Simulation summary

| compound | space group | method | formation energy [eV/atom] |
|---|---|---|---|
| hexagonal FePd (iron palladium) | P63/mmc, No. 194 | PET-OMat-S (machine-learned potential) | 0.00 |